- amorphous In-Ga-Zn-O (In:Ga:Zn = 3:1:2), O atom (bonded to 3 In and 1 Zn; 3.33 Å from the defect) at interstitial H (charge -1; as a hydroxyl; nearest metals In at 2.6 Å, In at 2.6 Å, Ga at 2.7 Å, Zn at 2.8 Å and In at 3.1 Å): r2SCAN meta-GGA (remark: not checked against measurements; a learned potential made the glass; it may ionize in a larger cell; metals trap two of the electrons, and in HSE06 such forms are almost never as stable as charge +1; without the cell's charged background, about 0.2 eV higher per unit of positive charge; with the core hole its sign may differ) initial-state O 1s binding energy relative to the average for oxygen in the defect-free film 0.41 eV, initial-state O 1s core-level binding energy shift relative to the same atom in the defect-free structure 0.18 eV
- Ir (iridium) [Fm-3m], compressive loading in the [111] direction, uniaxial stress state: r2SCAN meta-GGA (remark: past the first instability in r2SCAN) relative volume change at 10% compressive strain -4.0 %, relative volume change at 12% compressive strain -3.9 %, relative volume change at 14% compressive strain -3.0 %, relative volume change at 14.5% compressive strain -2.7 %, relative volume change at 16% compressive strain -1.4 %, relative volume change at 18% compressive strain 6.7 %
- Ti2AlC [P63/mmc], one B atom captured by the C monovacancy: PBEsol on rescaled r2SCAN geometries (remark: not checked against measurements) common logarithm of the vacancy content per matrix atom that puts half of the B in B–vacancy complexes at 100 °C -25.4, common logarithm of the vacancy content per matrix atom that puts half of the B in B–vacancy complexes at 400 °C -13.9, common logarithm of the vacancy content per matrix atom that puts half of the B in B–vacancy complexes at 800 °C -8.6
- Al2O3 (aluminium oxide) [R-3c], corundum structure, uniaxial strain perpendicular to (11-20), in-plane lattice parameters fixed: r2SCAN meta-GGA (remark: past the first instability in r2SCAN) dilatation at 15% applied strain in tension 15.0 %, dilatation at 16.5% applied strain in tension 16.5 %, dilatation at 18% applied strain in tension 18.0 %